First-principles data

compound; space group; case; theory; formation enthalpy [eV atom⁻¹]; experimental value
CuRhTe4; P21/c; -; r²SCAN0; -0.39; -
Al2GaInO6; C2/c; -; DFT (r2SCAN); -2.54; -
AlGa2Pt5; Pbam; -; DFT (r2SCAN); -0.71; -
SrCuZn2Ge; I4mm; -; DFT (r2SCAN); -0.33; -
Cr3KS5; C2/m; -; DFT (r2SCAN); -1.18; -
Ir7Dy3B2; R-3m; -; DFT (r2SCAN); -0.83; -
melilite-type CuBa2Ge2O7; -; -; r²SCAN+U; -2.27; -
ScHo3O6; R-3; -; DFT (r2SCAN); -3.93; -
CoAsS; Pmn21; -; DFT (r2SCAN); -0.48; -
Co3Si; P63/mmc; no spin; DFT (r2SCAN); -0.07; -
Ta2ZrC3; Immm; -; revTPSS; -0.82; -
KNa3Al4Si4O16; P21; -; r²SCAN+rVV10; -3.03; -
Ni2MgO3; Immm; -; DFT (r2SCAN); -1.78; -
Ga2GeSe; I-42d; -; optB86b-vdW; -0.28; -
CaAl2Si2-type BaMg2As2; P-3m1; -; r²SCAN+rVV10; -1.15; -
MgTeO4; P21/c; -; DFT (r2SCAN); -1.77; -
ordered Cd0.5Zn0.5Te; I-42d; -; DFT (r2SCAN); -0.56; -
zinc-blende ZnS; F-43m; -; DFT (r2SCAN); -0.98; formation enthalpy = -203 kJ/mol, or -1.05 eV/atom (zinc blende, 298 K)
Al16Fe7Ti6; Fm-3m; -; DFT (r2SCAN); -0.33; -
ScAsS; P4/nmm; -; r²SCAN+rVV10; -1.56; -
ordered Ga0.75Al0.25P; I-42m; -; hybrid DFT (HSE06); -0.57; -
AgTa2F12; P-1; -; r²SCAN+rVV10; -3.08; -
SnLa2CaO6; R-3; -; hybrid DFT (HSE06); -2.90; -
Ba3As2O8; R-3m; -; DFT (r2SCAN); -2.52; formation enthalpy = -3421.7 kJ/mol (298.15 K)